Computed values

compound	symmetry	case	method	remark	result
(010) Ag₂Te₂S surface	C2/m, No. 12	film thickness 4.2 Å	GGA-PBEsol	-	electron affinity 5.3 eV
Al3P2As	P-4m2	neutral Al vacancy (site 1 of 4), 48-atom cell	DFT-LDA	doubtful	total spin magnetic moment of the cell 0.001 μ_B; highest spin moment of any atom 0.000 μ_B
(100) CrPtNi₃ surface	C2/m, No. 12	film thickness 19.0 Å	HSE	-	density of states within about 0.2 eV of the Fermi energy 0.732 states/eV per atom
(010) Mg₃HfTi₂N₆ surface	C2/m, No. 12	film thickness 4.6 Å	r²SCAN	-	surface energy γ 3.0 J/m2
RbAmO2F2	R-3m	(11-20) surface, 8.5 Å film	GGA-PBEsol	-	highest spin moment of any atom 3.419 μ_B
Ti₄Fe₃Pd	P4/mmm, No. 123	neutral vacancy on the Fe sublattice (site 1 of 3), supercell size: 32 atoms, reference: pure elements	r²SCAN	doubtful	formation energy E_f 1.6 eV
(100) Sr₂BeP₂ surface	Cmc2₁, No. 36	film thickness 7.9 Å	GGA-PBEsol	-	electron affinity 3.0 eV
ZnCu4	C2/m	-	HSE	-	computed bandgap 0.0 eV
Ti2Si	P63/mmc	-	r2SCAN+rVV10	-	ΔE_f -0.7 eV atom⁻¹
Ti3WAl2C2	P3m1	Mo substituting for Ti (site 2 of 3), 1 in 12	BEEF-vdW	doubtful: it includes the strain energy of another functional's geometry	ΔE_sub 0.8 eV
(100) AgCd₂AlS₄ surface	I4̄2m, No. 121	film thickness 5.7 Å	HSE03	-	VBM depth below vacuum 6.7 eV
(100) GeO₂ surface	Pnma, No. 62	film thickness 7.2 Å	DFT-LDA	doubtful: it includes the strain energy of another functional's geometry	surface energy γ 1.2 J/m2
YZn2Ga2	I4/mmm	La substituting for Y, 20% La	optB88-vdW	doubtful: differences from other cells or methods may come from unequal k-meshes, smearings or other settings	density of states within about 0.4 eV of the Fermi energy 0.279 states/eV per atom
TiMoAlC	P6₃mc, No. 186	neutral vacancy on the Mo sublattice, 32-site supercell	vdW-DF3-opt2	-	density of states within about 0.4 eV of the Fermi energy 0.455 states/eV per atom
FrRbK₂Br₃Cl	Pm, No. 6	-	GGA-PBEsol	-	transverse elastic wave velocity in the polycrystal 1.413 km s⁻¹; Θ_D (elastic) 139.0 K
Pb₄SnSTe₄	C2/m, No. 12	neutral interstitial Sn, 30-site supercell	HSE12	-	computed width of the largest electronic gap close to E_F 0.323 eV; computed E_LUMO − E_HOMO 0.140 eV